Calculated properties

| Compound | Symmetry | Functional | Remark | Energy of mixing from TaNbWS6 and TaNbWSe6 in the Cm structure [meV/atom] |
|---|---|---|---|---|
| TaNbWSe2S4 | Cm | PBE+D3(BJ) | - | 4.382 |
| TaNbWSe4S2 | Cm, No. 8 | optB88-vdW | doubtful: it includes the strain energy of another functional's geometry | -2.437 |